Simulation summary

harmonic transition-state theory on rev-vdW-DF2 gives the elementary step cyclo[CH(SiCl)CHCHCHCH]_ads → cyclo[CH(Si)CHCHCHCH]_ads + Cl_ads at the Si-terminated CoSi$_{2}$(111) surface (remark: this method missed its lab check on barriers) a log10 of the forward rate coefficient in s⁻¹ at 200 °C of 6.9, a log10 of the forward rate coefficient in s⁻¹ at 300 °C of 8.3, a log10 of the forward rate coefficient in s⁻¹ at 400 °C of 9.3 and a log₁₀(k_−1/s⁻¹), reverse step, per site with θ = 1 for each reacting adsorbate, T = 300 °C of 7.4.
harmonic transition-state theory on optB88-vdW//rev-vdW-DF2 gives the reaction MoH2(EtCp)2* → MoH2(cyclo[C(CH2CH2)CHCHCHCH])(EtCp)* + H* on Mo(110) (remark: the same calculation in rev-vdW-DF2 missed its lab check on barriers; it probably has a faster way to split) a log10 of the forward rate coefficient in s⁻¹ at 200 °C of 5.5, a log10 of the forward rate coefficient in s⁻¹ at 300 °C of 6.6, a log10 of the forward rate coefficient in s⁻¹ at 400 °C of 7.5, a log₁₀(k_−1/s⁻¹), reverse step, per site with θ = 1 for each reacting adsorbate, T = 300 °C of 2.4 and a log10 of the fraction of gas-phase collisions with the surface that lead to reaction at 300 °C of 0.0.
harmonic transition-state theory on RPBE//rev-vdW-DF2 predicts that Rh(CH3)Cl2(ads) → RhCl2(ads) + CH3(ads) on Rh(111) has a log10 of the forward rate coefficient in s⁻¹ at 200 °C of 7.2, a log10 of the forward rate coefficient in s⁻¹ at 300 °C of 8.0, a log10 of the forward rate coefficient in s⁻¹ at 400 °C of 8.6 and a log₁₀(k_−1/s⁻¹), reverse step, per site with θ = 1 for each reacting adsorbate, T = 300 °C of 8.4.
harmonic transition-state theory on rev-vdW-DF2 predicts that CH$_{3}$CH* → CH$_{3}$* + CH* on Si-terminated NbSi$_{2}$(10$\bar{1}$2) (remark: this method missed its lab check on barriers) has a log10 of the forward rate coefficient in s⁻¹ at 200 °C of -5.3, a log10 of the forward rate coefficient in s⁻¹ at 300 °C of -2.1, a log10 of the forward rate coefficient in s⁻¹ at 400 °C of 0.2 and a log₁₀(k_−1/s⁻¹), reverse step, per site with θ = 1 for each reacting adsorbate, T = 300 °C of -6.5.
harmonic transition-state theory on optB88-vdW//rev-vdW-DF2 gives the reaction HCO* → CO* + H* on Si-terminated NiSi2(111) (remark: the same calculation in rev-vdW-DF2 missed its lab check on barriers) a log10 of the forward rate coefficient in s⁻¹ at 200 °C of 6.5, a log10 of the forward rate coefficient in s⁻¹ at 300 °C of 8.0, a log10 of the forward rate coefficient in s⁻¹ at 400 °C of 9.0 and a log₁₀(k_−1/s⁻¹), reverse step, per site with θ = 1 for each reacting adsorbate, T = 300 °C of 9.5.
harmonic transition-state theory on RPBE//rev-vdW-DF2 gives the reaction TaF* + H* → Ta* + HF* on N-terminated ε-TaN(10-11) (remark: freeing the products takes more than this barrier; a reactant or product has no intact minimum) a log10(k$_{f}$/s⁻¹) at 200 °C, per site at unit coverages of -23.5, a log10(k$_{f}$/s⁻¹) at 300 °C, per site at unit coverages of -17.0 and a log10(k$_{f}$/s⁻¹) at 400 °C, per site at unit coverages of -12.4.
harmonic transition-state theory on rev-vdW-DF2 predicts that the reaction Mo(Cp)* → Mo* + (Cp)* on Si-terminated hexagonal MoSi2(10-11) (remark: this method missed its lab check on barriers; only an estimate, as no saddle converged) has a log10 of the forward rate coefficient in s⁻¹ at 200 °C of -13.5, a log10 of the forward rate coefficient in s⁻¹ at 300 °C of -8.9, a log10 of the forward rate coefficient in s⁻¹ at 400 °C of -5.7 and a log₁₀(k_−1/s⁻¹), reverse step, per site with θ = 1 for each reacting adsorbate, T = 300 °C of 9.5.
harmonic transition-state theory on rev-vdW-DF2 gives the reaction cyclo[CH2CH2CHCHCH]* → CpH* + H* on Si/Ti-terminated C54-TiSi2(131) (axes a < b < c) (remark: this method missed its lab check on barriers) a log10 of the forward rate coefficient in s⁻¹ at 200 °C of 9.5, a log10 of the forward rate coefficient in s⁻¹ at 300 °C of 10.1, a log10 of the forward rate coefficient in s⁻¹ at 400 °C of 10.6 and a log₁₀(k_−1/s⁻¹), reverse step, per site with θ = 1 for each reacting adsorbate, T = 300 °C of 10.0.
harmonic transition-state theory on rev-vdW-DF2 predicts that Ru(CH$_{3}$C(O)CHC(CH$_{2}$)O)* → Ru* + CH$_{3}$C(O)CHC(CH$_{2}$)O* on Ru(0001) (remark: this method missed its lab check on barriers) has a log10 of the forward rate coefficient in s⁻¹ at 200 °C of 7.1, a log10 of the forward rate coefficient in s⁻¹ at 300 °C of 8.0, a log10 of the forward rate coefficient in s⁻¹ at 400 °C of 8.7 and a log₁₀(k_−1/s⁻¹), reverse step, per site with θ = 1 for each reacting adsorbate, T = 300 °C of 8.2.
harmonic transition-state theory on rev-vdW-DF2 gives the reaction PF2* → PF* + F* on Co(0001) (remark: this method missed its lab check on barriers) a log10 of the forward rate coefficient in s⁻¹ at 200 °C of 5.3, a log10 of the forward rate coefficient in s⁻¹ at 300 °C of 6.6, a log10 of the forward rate coefficient in s⁻¹ at 400 °C of 7.6 and a log₁₀(k_−1/s⁻¹), reverse step, per site with θ = 1 for each reacting adsorbate, T = 300 °C of 5.7.
harmonic transition-state theory on optB88-vdW//rev-vdW-DF2 predicts that the reaction AlH2(N(CH3)3)* → AlH(N(CH3)3)* + H* on Al/Rh-terminated RhAl(110) (remark: the same calculation in rev-vdW-DF2 missed its lab check on barriers) has a log10 of the forward rate coefficient in s⁻¹ at 200 °C of 12.5, a log10 of the forward rate coefficient in s⁻¹ at 300 °C of 12.6, a log10 of the forward rate coefficient in s⁻¹ at 400 °C of 12.7 and a log₁₀(k_−1/s⁻¹), reverse step, per site with θ = 1 for each reacting adsorbate, T = 300 °C of 12.3.
harmonic transition-state theory on RPBE//rev-vdW-DF2 gives the reaction Ti(CH3CH(CH3)O)4* → Ti(CH3CH(CH3)O)3(CH3C(CH3)O)* + H* on Al-terminated γ-TiAl(110) a log10 of the forward rate coefficient in s⁻¹ at 200 °C of -2.5, a log10 of the forward rate coefficient in s⁻¹ at 300 °C of 0.4, a log10 of the forward rate coefficient in s⁻¹ at 400 °C of 2.4, a log₁₀(k_−1/s⁻¹), reverse step, per site with θ = 1 for each reacting adsorbate, T = 300 °C of 3.5 and a log10 of the fraction of gas-phase collisions with the surface that lead to reaction at 300 °C of -18.8.
harmonic transition-state theory on optB88-vdW//rev-vdW-DF2 predicts that the reaction Ni(dmap)* → Ni(CH3N(CH3)CH2C(CH3)O)* + H* on Ni(111) (dmap: 1-dimethylamino-2-propoxide) (remark: the same calculation in rev-vdW-DF2 missed its lab check on barriers) has a log10 of the forward rate coefficient in s⁻¹ at 200 °C of 5.3, a log10 of the forward rate coefficient in s⁻¹ at 300 °C of 6.8, a log10 of the forward rate coefficient in s⁻¹ at 400 °C of 7.8 and a log₁₀(k_−1/s⁻¹), reverse step, per site with θ = 1 for each reacting adsorbate, T = 300 °C of 5.9.
harmonic transition-state theory on r2SCAN+rVV10//rev-vdW-DF2 predicts that the reaction Mo((CH3)3CN)2(N(CH3)2)(NH)* → Mo((CH3)3CN)2(HN(CH3)2)N* on Mo/N-terminated β-Mo2N(001) (remark: the same calculation in rev-vdW-DF2 missed its lab check on barriers; the program warned about an electronic state; a much lower path may exist) has a log10 of the forward rate coefficient in s⁻¹ at 200 °C of -8.8, a log10 of the forward rate coefficient in s⁻¹ at 300 °C of -4.9, a log10 of the forward rate coefficient in s⁻¹ at 400 °C of -2.1 and a log10 k$_{r}$ (s⁻¹) for the reverse reaction at 300 °C of 7.2.
harmonic transition-state theory on optB88-vdW//rev-vdW-DF2 gives CH$_{3}$C(CH$_{2}$)N* → CH$_{3}$C(CH)N* + H* on Co/Si-terminated CoSi(100) (remark: the same calculation in rev-vdW-DF2 missed its lab check on barriers) a log10 of the forward rate coefficient in s⁻¹ at 200 °C of 6.8, a log10 of the forward rate coefficient in s⁻¹ at 300 °C of 7.9, a log10 of the forward rate coefficient in s⁻¹ at 400 °C of 8.6 and a log₁₀(k_−1/s⁻¹), reverse step, per site with θ = 1 for each reacting adsorbate, T = 300 °C of 9.1.
harmonic transition-state theory on r2SCAN+rVV10//rev-vdW-DF2 predicts that the reaction Ni(Me-amd)2* → Ni(CH3NC(CH3)NCH2)(Me-amd)* + H* on Al/Ni-terminated NiAl(110) (Me-amd: N,N'-dimethylacetamidinate) (remark: the same calculation in rev-vdW-DF2 missed its lab check on barriers) has a log10 of the forward rate coefficient in s⁻¹ at 200 °C of 3.4, a log10 of the forward rate coefficient in s⁻¹ at 300 °C of 4.9, a log10 of the forward rate coefficient in s⁻¹ at 400 °C of 6.0, a log₁₀(k_−1/s⁻¹), reverse step, per site with θ = 1 for each reacting adsorbate, T = 300 °C of 5.4 and a log10 of the fraction of gas-phase collisions with the surface that lead to reaction at 300 °C of 0.0.
harmonic transition-state theory on optB88-vdW//rev-vdW-DF2 predicts that AlH$_{3}$I* → AlH$_{3}$* + I* on the Al-terminated θ-CuAl$_{2}$(001) surface (remark: the same calculation in rev-vdW-DF2 missed its lab check on barriers) has a log10 of the forward rate coefficient in s⁻¹ at 200 °C of 10.9, a log10 of the forward rate coefficient in s⁻¹ at 300 °C of 11.2, a log10 of the forward rate coefficient in s⁻¹ at 400 °C of 11.5 and a log₁₀(k_−1/s⁻¹), reverse step, per site with θ = 1 for each reacting adsorbate, T = 300 °C of 11.8.
harmonic transition-state theory on r2SCAN+rVV10//rev-vdW-DF2 gives the H-transfer step from adsorbed CH$_{3}$CHCHCH$_{2}$ to the Ir(211) surface, CH$_{3}$CHCHCH$_{2}$* → CH$_{2}$CHCHCH$_{2}$* + H* (remark: the same calculation in rev-vdW-DF2 missed its lab check on barriers) a log10 of the forward rate coefficient in s⁻¹ at 200 °C of 10.0, a log10 of the forward rate coefficient in s⁻¹ at 300 °C of 10.5, a log10 of the forward rate coefficient in s⁻¹ at 400 °C of 10.8 and a log₁₀(k_−1/s⁻¹), reverse step, per site with θ = 1 for each reacting adsorbate, T = 300 °C of 3.7.
harmonic transition-state theory on RPBE//rev-vdW-DF2 predicts that the SiF$_{2}$I* → SiF$_{2}$* + I* step on the Si-terminated RhSi(011) slab (MnP prototype, axes b < a < c) (remark: the saddle has no imaginary mode on a rigid slab) has a log10 of the forward rate coefficient in s⁻¹ at 200 °C of 12.2, a log10 of the forward rate coefficient in s⁻¹ at 300 °C of 12.2, a log10 of the forward rate coefficient in s⁻¹ at 400 °C of 12.2 and a log₁₀(k_−1/s⁻¹), reverse step, per site with θ = 1 for each reacting adsorbate, T = 300 °C of 9.5.
harmonic transition-state theory on r2SCAN+rVV10//rev-vdW-DF2 predicts that CH$_{3}$CCHC(CH$_{2}$)O* → CH$_{3}$CCHCCH$_{2}$* + O* on Al/Co-terminated CoAl(110) (remark: the same calculation in rev-vdW-DF2 missed its lab check on barriers; the slab's lower magnetic state isn't used) has a log10 of the forward rate coefficient in s⁻¹ at 200 °C of 7.0, a log10 of the forward rate coefficient in s⁻¹ at 300 °C of 8.1, a log10 of the forward rate coefficient in s⁻¹ at 400 °C of 8.9 and a log₁₀(k_−1/s⁻¹), reverse step, per site with θ = 1 for each reacting adsorbate, T = 300 °C of 1.4.
harmonic transition-state theory on rev-vdW-DF2 predicts that the reaction Ir(C2H4)2(Cp)* + H* → Ir(C2H4)2* + CpH* on Al/Ir-terminated IrAl(110) (remark: this method missed its lab check on barriers; DFT didn't follow the whole path) has a log10(k$_{f}$/s⁻¹) at 200 °C, per site at unit coverages of -0.4, a log10(k$_{f}$/s⁻¹) at 300 °C, per site at unit coverages of 1.4, a log10(k$_{f}$/s⁻¹) at 400 °C, per site at unit coverages of 2.7 and a log₁₀(k_−1/s⁻¹), reverse step, per site with θ = 1 for each reacting adsorbate, T = 300 °C of -14.9.
harmonic transition-state theory on optB88-vdW//rev-vdW-DF2 predicts that the elementary step *CH$_{2}$NH$_{2}$ → *CHNH$_{2}$ + *H over Sc/Si-terminated ScSi(010) (lattice parameters ordered c < a < b) (remark: the same calculation in rev-vdW-DF2 missed its lab check on barriers) has a log10 of the forward rate coefficient in s⁻¹ at 200 °C of -2.3, a log10 of the forward rate coefficient in s⁻¹ at 300 °C of 0.4, a log10 of the forward rate coefficient in s⁻¹ at 400 °C of 2.3 and a log₁₀(k_−1/s⁻¹), reverse step, per site with θ = 1 for each reacting adsorbate, T = 300 °C of 5.5.
harmonic transition-state theory on rev-vdW-DF2 gives the reaction CCCH2O* + O* → CCCHO* + OH* on Cu(111) (remark: this method missed its lab check on barriers) a log10(k$_{f}$/s⁻¹) at 200 °C, per site at unit coverages of 5.9, a log10(k$_{f}$/s⁻¹) at 300 °C, per site at unit coverages of 7.1, a log10(k$_{f}$/s⁻¹) at 400 °C, per site at unit coverages of 7.9 and a log₁₀(k_−1/s⁻¹), reverse step, per site with θ = 1 for each reacting adsorbate, T = 300 °C of 2.3.
harmonic transition-state theory on rev-vdW-DF2 predicts that the reaction CHNH* → HCN* + H* on Si-terminated HfSi(210) (axes b < c < a) (remark: this method missed its lab check on barriers) has a log10 of the forward rate coefficient in s⁻¹ at 200 °C of 1.3, a log10 of the forward rate coefficient in s⁻¹ at 300 °C of 3.5, a log10 of the forward rate coefficient in s⁻¹ at 400 °C of 5.0 and a log₁₀(k_−1/s⁻¹), reverse step, per site with θ = 1 for each reacting adsorbate, T = 300 °C of 4.0.